DFT results

Crystal & Space group & System & Method & Seebeck coefficient (1e+18 cm⁻³ doping, 900 K) [μV K⁻¹] & Seebeck coefficient (1e+19 cm⁻³ doping, 900 K) [μV K⁻¹] & Seebeck coefficient (1e+20 cm⁻³ doping, 900 K) [μV K⁻¹] & Seebeck coefficient (1e+21 cm⁻³ doping, 900 K) [μV K⁻¹] \\
\hline
trigonal BaHfO$_{8}$V$_{2}$ & P-3m1 & free holes & r2SCAN + SOC & 806 & 608 & 410 & 224 \\